Computed values

| formula | case | functional | remark | result |
|---|---|---|---|---|
| β-Ga2O3 (C2/m) with Ge on 4.17% of the Ga sites (1.6×10²¹ cm⁻³) | periodic array of neutral dopants, site beside 4 O, at the undoped r2SCAN lattice, site symmetry m, no spin-orbit coupling | TASK on r2SCAN geometries | not checked against measurements; another form is close in energy, and other methods may prefer it | Fermi level above the conduction band edge (undoped host with as many electrons in jellium) 1.288 eV |
| Ge:P (Fd-3m, [P] = 3.4×10²⁰ cm⁻³, 0.781% of Ge sites) | periodic array of neutral dopants, at the undoped r2SCAN lattice, no spin-orbit coupling, conduction band edge taken at L | TASK on r2SCAN geometries | not checked against measurements; the Fermi level is uncertain; the sampled k-points may miss some valleys | Fermi level above the conduction band edge 0.279 eV |
| crystalline silicon (Fd-3m) doped to 1.5×10²¹ cm⁻³ with substitutional arsenic (3.12 atomic percent) | periodic array of neutral dopants, at the undoped r2SCAN lattice, no spin-orbit coupling | HSE06 on r2SCAN geometries | not checked against measurements | Fermi level above the conduction band edge 0.360 eV |
| SnO₂ (P42/mnm) doped on the O site at an atomic ratio H/(H+O) of 3.12% (1.7×10²¹ cm⁻³) | periodic array of neutral dopants, at the undoped r2SCAN lattice, no spin-orbit coupling | HSE06 on r2SCAN geometries | not checked against measurements | Fermi level above the conduction band edge (undoped host with as many electrons in rigid bands) 1.620 eV; density of states at the Fermi level (undoped host with as many electrons in rigid bands) 2.1e+21 per eV per cm³ |
| R3m-structured InGaZnO₄ with 4.9×10²⁰ Zr atoms per cubic centimeter in place of 4% of its Ga atoms | crystal with Ga and Zn in separate layers, periodic array of neutral dopants, at the undoped r2SCAN lattice, no spin-orbit coupling | TASK on r2SCAN geometries | not checked against measurements | Fermi level above the conduction band edge (undoped host with as many electrons in rigid bands) 0.714 eV; density of states at the Fermi level (undoped host with as many electrons in rigid bands) 1.2e+21 per eV per cm³ |
| GaN in the P63mc structure containing 9.2×10²⁰ tellurium impurities per cubic centimeter on 2.08% of the nitrogen lattice positions | periodic array of neutral dopants, at the undoped r2SCAN lattice, no spin-orbit coupling | LAK on r2SCAN geometries | not checked against measurements | Fermi level above the conduction band edge 1.095 eV |
| Ge (Fd-3m) with As on 3.12% of the Ge sites (1.4×10²¹ cm⁻³) | periodic array of neutral dopants, at the undoped r2SCAN lattice, no spin-orbit coupling, conduction band edge taken at L | HSE06 on r2SCAN geometries | not checked against measurements; the sampled k-points may miss some valleys | Fermi level above the conduction band edge (undoped host with as many electrons in jellium) 0.501 eV |
| Zr-doped β-Ga₂O₃ (C2/m, 1.67% of Ga sites substituted, 6.3×10²⁰ cm⁻³) | periodic array of neutral dopants, site beside 6 O, at the undoped r2SCAN lattice, no spin-orbit coupling | r2SCAN | not checked against measurements | Fermi level above the conduction band edge (undoped host with as many electrons in rigid bands) 0.838 eV; density of states at the Fermi level (undoped host with as many electrons in rigid bands) 1.4e+21 per eV per cm³ |